Hg2Cd4S5Te (C222), neutral Te antisite on the S site (site 1 of 3), 24 atoms/cell | evGW@r2SCAN | computed largest E_g near the Fermi energy 0.814 eV | computed ε(lowest unoccupied) − ε(highest occupied) 0.814 eV
gamma-Si3N4 (Fd-3m), Rh-on-Si substitution (4-fold site), 16.7% Rh doping | AM05 | computed largest E_g near the Fermi energy 1.868 eV | computed ε(lowest unoccupied) − ε(highest occupied) 0.000 eV [lab value: undoped Si3N4 (γ, spinel, Fd-3m): band gap = 5.05 eV]
FeCaTeO6 (P312) | HSE06 hybrid DFT (remark: doubtful: the run may have ended in a false, metastable or unconverged electronic or spin state) | computed largest E_g near the Fermi energy 2.546 eV | computed ε(lowest unoccupied) − ε(highest occupied) 2.546 eV | highest spin magnetic moment among all atomic sites 2.016 Bohr magnetons
scheelite-type ZrGeO4 | B3PW91 | computed largest E_g near the Fermi energy 6.094 eV | computed ε(lowest unoccupied) − ε(highest occupied) 6.094 eV